First-principles data

| compound | symmetry | system | method | remark | result |
|---|---|---|---|---|---|
| a-InGaZnO₄ obtained at a quenching rate of 270 K ps⁻¹ | - | O atom (neighbours Ga at 1.84 Å (which has 4 O), Ga at 1.92 Å (4 O), In at 2.24 Å (5 O), In at 2.46 Å (6 O); 3.13 Å from the defect) at an O vacancy (charge +2; the missing O was bonded to 1 In, 1 Ga and 1 Zn; nearest metals Zn at 1.7 Å, In at 2.1 Å, Ga at 2.9 Å, Zn at 3.2 Å and Zn at 3.5 Å), spectrum broadened by 1 eV, photon energies calibrated using the experimental ZnO peak | r2SCAN with a full core hole | not checked against measurements; a learned potential made the glass; includes a lasting rearrangement of the glass | O K-edge XANES peak height (absolute cross section, peak 1 of 4) 1.14 Mb; oxygen K-edge photoabsorption cross section at peak 2 of 4 0.81 Mb; absolute height of the 3rd of 4 oxygen K-edge absorption peaks 0.53 Mb; O K-edge XAS peak cross-section (peak 4 of 4) 0.42 Mb |
| CH₃NC(CH₃)NCH* → CH₂NC(CH₃)NCH* + H* on Al/Co-terminated CoAl(110) | - | - | optB88-vdW//rev-vdW-DF2 | the same calculation in rev-vdW-DF2 missed its lab check | activation barrier relative to the adsorbed reactant 0.88 eV |
| amorphous ternary oxide containing indium and zinc in a mole ratio of 1 to 3 | - | O atom (bonded to 4 Zn; 3.13 Å from the defect) at interstitial H (charge -1; as H on metal; nearest metals Zn at 1.7 Å, Zn at 1.8 Å, In at 2.7 Å, Zn at 2.7 Å and Zn at 2.9 Å) | HSE06 on r2SCAN geometries | such values missed their lab check; a learned potential made the glass; usually not the lowest form at this charge | ¹⁷O quadrupolar coupling constant C_Q 2.39 MHz |
| amorphous 3:2:1 indium-gallium-zinc oxide | - | O atom (bonded to 2 In and 1 Ga at 1.85 to 2.21 Å), pristine structure from quench run 2 | LAK on r2SCAN geometries | such values missed their lab check; a learned potential made the glass | ¹⁷O quadrupolar coupling constant C_Q 3.88 MHz |
| amorphous 1:3:2 indium-gallium-zinc oxide | - | Zn atom (bonded to 4 O; 3.45 Å from the defect) at interstitial H (charge -1; as a hydroxyl; nearest metals Ga at 2.4 Å, In at 2.7 Å, In at 2.8 Å, Ga at 3.1 Å and Zn at 3.4 Å) | LAK on r2SCAN geometries | such values missed their lab check; a learned potential made the glass; metals trap two of the electrons, and in HSE06 such forms are almost never as stable as charge +1 | C_Q(⁶⁷Zn) 17.4 MHz |
| amorphous 1:4:1 indium-gallium-zinc oxide | - | O atom (bonded to 2 In and 1 Ga; 2.94 Å from the defect) at interstitial H (charge -1; as H on metal; nearest metals In at 1.9 Å, In at 2.0 Å, Zn at 2.8 Å, In at 2.9 Å and Ga at 3.2 Å) | DFT (r2SCAN) | such values missed their lab check; a learned potential made the glass; usually not the lowest form at this charge | ¹⁷O quadrupolar coupling constant C_Q 4.96 MHz; electric field gradient asymmetry parameter 0.60 |
| bixbyite indium oxide | - | In-site Ge, at the 8a Wyckoff position with 6 O nearest neighbours, average distance 2.18 Å | r2SCAN with HSE06 band edges + a hydrogenic model with r2SCAN's band mass | the host's gap may be too narrow; this method missed its lab check | (0/+) charge transition level above the VBM 2.58 eV; donor ionization energy (0/+) 0.03 eV |
| NiSb3 | Im-3 | r2SCAN structure | hybrid DFT (HSE06) | - | specific Sharvin conductance, (001) plane 0.410 ×10¹⁵ S/m²; specific Sharvin conductance, (110) plane 0.439 ×10¹⁵ S/m²; specific Sharvin conductance, (111) plane 0.447 ×10¹⁵ S/m² |
| the reactant complex of the gas-phase addition MoO2Br2 + H2O → MoO(OH)2Br2 | - | singlet | PW6B95-D3(BJ)//ωB97X-D3(BJ) | not checked against measurements | ΔH(298 K) relative to separated reactants -29.5 kJ/mol |
| vacancy-compensated Ba-doped ZrO₂ (monoclinic, P21/c) with 6.25% Ba on cation sites and 3.12% vacancies on O sites | - | coherent with the (001) plane of the polar phase at -2% biaxial strain, in its own most stable orientation, one SQS supercell (Zr₃₀Ba₂O₆₂) | DFT-LDA | not checked against measurements | theoretical VBM–CBM gap (counting any defect levels) 3.7 eV |
| anatase (titanium dioxide) | - | Ti-site Al, charge +1, spin 1, about Cs symmetry, nucleus: O with 3 Ti at 1.92 to 2.00 Å, 2.78 Å from the atom with the most spin, mean of 2 alike | DD-PBE0 on HSE06 geometries | a lower, rearranged state exists | ¹⁷O isotropic hyperfine coupling constant -3.20 MHz; electron–nuclear dipolar coupling constant T for ¹⁷O (A∥ = A_iso + 2T) -3.16 MHz; oxygen-17 quadrupole coupling constant (QCC) -1.10 MHz; integrated spin magnetization in the atom's Voronoi volume 0.036 electrons |
| amorphous 1:1:2 indium-gallium-zinc oxide | - | O atom (of a hydroxyl; neighbours Ga at 1.91 Å (which has 4 O), Zn at 2.00 Å (4 O); H at 0.968 Å; 0.97 Å from the defect) at interstitial H (charge +1; as a hydroxyl; nearest metals Ga at 2.4 Å, Zn at 2.5 Å, Ga at 3.2 Å, In at 3.3 Å and In at 3.6 Å), spectrum broadened by 1 eV, photon energies calibrated using the experimental ZnO peak | LAK with a full core hole on r2SCAN geometries | such values missed their lab check; a learned potential made the glass | oxygen K-edge XAS onset (0.25 Mb cross-section threshold) 533.58 eV; intensity-weighted mean energy of the O K-edge absorption (528–548 eV) 539.10 eV; E_peak of the O K-edge absorption (single peak) 536.1 eV |